zinc-blende GaAs (F-43m), Hf on Ga's site, charge 0, spin 1/2, about D2 symmetry, nucleus: As with 4 Ga at 2.45 to 2.46 Å, 6.2 Å from the atom with the most spin, mean of 4 alike
functional: DFT-HSE06
remark: the isotropic part lacks core polarization; in a test radical the isotropic part was over 25% off the all-electron value
smallest-magnitude principal value of the ⁷⁵As hyperfine tensor: 6.60 MHz
principal HFCC A(⁷⁵As), intermediate in magnitude: 6.79 MHz
largest-magnitude principal value of the ⁷⁵As hyperfine tensor: 8.28 MHz